First-principles data

At the r²SCAN+rVV10 level, bct In (001) grown on hexagonal AlN (11-20) shows a shortest distance across the interface of 2.28 Å and a potential step due to the interface dipole of 0.354 eV.
According to r²SCAN+rVV10 with HSE06 band edges, SiO2 (101) (P4_12_12) deposited on hexagonal BN (0001) has an Ev(SiO2) - Ev(BN) of -2.64 eV and an Ec(SiO2) - Ec(BN) of -0.606 eV.
At the r²SCAN+rVV10 level, CdI2-type PdTe2 (0001) grown on hexagonal CdS (10-10) shows a shortest distance across the interface of 3.00 Å and a potential step due to the interface dipole of -0.563 eV.
According to r²SCAN+rVV10 with HSE06 band edges, cubic BaF2 (111) deposited on chalcopyrite AgGaTe2 (101), fit 2 has an Ev(BaF2) - Ev(AgGaTe2) of -4.53 eV and an Ec(BaF2) - Ec(AgGaTe2) of 3.24 eV.
At the r²SCAN+rVV10 level, orthorhombic LaInO3 (100) grown on ReO3-type ScF3 (110) shows an ideal work of separation of 2.12 J/m², a shortest distance across the interface of 1.98 Å and a potential step due to the interface dipole of -2.44 eV.
According to r²SCAN+rVV10 with HSE06 band edges, tetragonal SnO2 (100) deposited on trirutile MgSb2O6 (100) has an Ev(SnO2) - Ev(MgSb2O6) of 0.167 eV and an Ec(SnO2) - Ec(MgSb2O6) of -0.252 eV.
According to r²SCAN+rVV10, tetragonal AlInAs2 (100) [zincblende (110)] grown on cubic InP (110) has an ideal work of separation of 1.82 J/m², a shortest distance across the interface of 2.37 Å and a potential step due to the interface dipole of 0.0918 eV.
According to r²SCAN+rVV10, I41md NbAs(101) on Im-3 IrSb3(110) has a shortest distance across the interface of 2.43 Å.
According to r²SCAN+rVV10, Fd-3m ScNi2(100) on P63mc AlN(10-10) (remark: this method failed a lab check: work of separation) has an ideal work of separation of 3.09 J/m².
At the r²SCAN+rVV10 with HSE06 band edges level, monoclinic Nb2O5 (001) deposited on SnSe (100) (Pnma) shows an Ev(Nb2O5) - Ev(SnSe) of -3.53 eV and an Ec(Nb2O5) - Ec(SnSe) of -0.407 eV.
According to r²SCAN+rVV10, orthorhombic InBr (010) grown on rhombohedral Bi2Te3 (0001) has an ideal work of separation of 0.268 J/m², a shortest distance across the interface of 3.44 Å and a potential step due to the interface dipole of -0.0907 eV.
According to r2SCAN, Mo2Be3B2 (C2/m) has a net magnetization of 0.00 Bohr magnetons per atom.
At the dielectric-dependent PBE0 level, 4H-SiC with an Al0.8Si0.2O0.97N0.42 overlayer (remark: a learned potential made the glass) shows a computed insulator bandgap Eg of 5.90 eV.
According to r²SCAN+rVV10, cubic TmMg (100) grown on cubic SrO (100), fit 2 has a shortest distance across the interface of 2.20 Å and a potential step due to the interface dipole of 2.77 eV.
At the r²SCAN+rVV10 level, face-centered cubic Pt (110) grown on 2H delafossite AgAlO2 (10-10) shows a shortest distance across the interface of 2.11 Å and a potential step due to the interface dipole of 0.575 eV.
At the r²SCAN+rVV10 level, tetragonal ZnGeP2 (110) grown on cubic Si (110) shows an ideal work of separation of 2.76 J/m², a shortest distance across the interface of 2.26 Å and a potential step due to the interface dipole of -0.0672 eV.
At the r²SCAN+rVV10 level, orthorhombic SrHfO3 (010) grown on cubic BaSnO3 (100) shows an ideal work of separation of 3.12 J/m², a shortest distance across the interface of 2.02 Å and a potential step due to the interface dipole of -1.46 eV.
At the DD-r²SCANH with spin-orbit coupling level, Na4TeO5 (P-1) shows an excess of the smallest direct bandgap over the fundamental bandgap at the DD-r2SCANH level of 0.14 eV.
According to r²SCAN+rVV10, Pmmn Cu3Sn(100) on Fm-3m K2Se(111) has a shortest distance across the interface of 2.89 Å and a potential step due to the interface dipole of 2.45 eV.
At the HSE06+SOC level, Zn0.75Mg0.25Se/AlP0.875Sb0.125 on AlAs0.5625P0.4375(110) (remark: this method failed a lab check: barrier for electrons) shows an Ec(AlP0.875Sb0.125) - Ec(Zn0.75Mg0.25Se) of -0.179 eV.
According to r²SCAN+rVV10, α-GaF3 (01-12) grown on polar orthorhombic ZrO2 (100) has an ideal work of separation of 2.16 J/m², a shortest distance across the interface of 1.89 Å and a potential step due to the interface dipole of 2.77 eV.
According to r2SCAN, La3Ti4O12 (Im-3) has a mean atomic volume of 12.5 Å3/atom.
According to r²SCAN+rVV10 with HSE06 band edges, Fm-3m CaO(100) on Fddd RuAl2(001) has an Ev(CaO) - Ev(RuAl2) of -3.32 eV and an Ec(CaO) - Ec(RuAl2) of 1.40 eV.
According to r²SCAN+rVV10, Fm-3m Pt(111) on P63/mmc Pr(0001) has an ideal work of separation of 4.60 J/m², a shortest distance across the interface of 2.67 Å and a work function difference (Pt minus Pr) of 2.45 eV.